Computed values

formula	space group	functional	ΔE_f [eV per atom]	expt.
Sc4SiSe3	I4/mmm	r2SCAN+rVV10	-1.65	-
Zr3N4	Pnma	r2SCAN meta-GGA	-1.81	-
YSbSe3	R3m	rev-vdW-DF2	-1.06	-
Er2(CN2)NBr	Cmmm	r2SCAN+rVV10	-1.56	-
NaV3O7	Pnma	HSE06 hybrid DFT	-2.50	-
ScHf4N	C2/c	r2SCAN meta-GGA	-0.68	-
ScHfSn	P4/nmm	DFT-LDA	-0.56	-
hcp Cu	-	r2SCAN+rVV10	0.01	-
MgPt15Si24	P3m1	r2SCAN meta-GGA	-0.47	-
Ti4SnO10	P-1	HSE06 hybrid DFT	-2.86	-
WC-type TaN	-	r2SCAN meta-GGA	-1.34	TaN (phase not stated): formation enthalpy -59 kcal/mol (298 K)
Ra2Pb(AsO4)2	R-3m	r2SCAN meta-GGA	-2.10	-